tetragonal Ga<sub>2</sub>NiSe<sub>4</sub> (P-42m)
functional: WC
calculated band gap: 0.00 eV

Ga5As2Sb3 (R3m)
functional: WC
calculated band gap: 0.00 eV